* hydrogen-terminated silicon (111) with one Si-H bond per top-layer atom, etch step (*Si)3Si(OH) + H2O(g) + H2O(g) → (*Si)2Si(OH)2 + *SiH + H2O(g) (H2O breaking the Si-Si back bond, with a second H2O as the proton's relay), 1.15 nm² slab model: r2SCAN+rVV10 (remark: its k-points omit Γ, so the gap may be too wide) calculated HOMO–LUMO gap of the thin slab before the step, including surface states 1.42 eV, calculated thin-slab energy gap at the reaction saddle point, taking surface states into account 1.34 eV, calculated thin-slab band gap including surface states after the reaction step and removal of any gaseous product 1.48 eV
* F/SiO$_{2}$(0001) (α-quartz, F coverage 9.7 nm⁻²), etch step (*O)2SiF2 + HF(g) → (*O)SiF3 + *OH (HF breaking the Si-O back bond), 1.44 nm² slab model: HSE06-D3(BJ)//r2SCAN+rVV10 (remark: one edge is a state of the slab's back) calculated HOMO–LUMO gap of the thin slab before the step, including surface states 7.75 eV, highest occupied level of the slab relative to the vacuum level before reaction -10.33 eV, slab LUMO energy vs. vacuum before the reaction step -2.58 eV, calculated thin-slab energy gap at the reaction saddle point, taking surface states into account 7.73 eV, calculated energy gap E$_{g}$ of the thin slab with its surface states after reaction, before product desorption 7.74 eV
* a-Si$_{3}$N$_{4}$ with 4.3 NH$_{2}$/nm² and 4.3 NH/nm², etch step (*N)SiF3 + HCl(g) → *NH + SiClF3(g) (HCl breaking the last Si-N back bond; once the site has reacted with 2 HF), Si site with initial Si-F bond lengths of 1.58, 1.58 and 1.58 Å and Si-N of 1.67 Å, cleavage of the 1.67 Å bond, 1.16 nm² surface cell: HSE06-D3(BJ)//r2SCAN+rVV10 (remark: one patch of a glass that a learned potential made; one site of one small amorphous model; the surface is metastable, as it has a lower form) calculated HOMO–LUMO gap of the thin slab before the step, including surface states 4.66 eV, highest occupied level of the slab relative to the vacuum level before reaction -5.77 eV, slab LUMO energy vs. vacuum before the reaction step -1.10 eV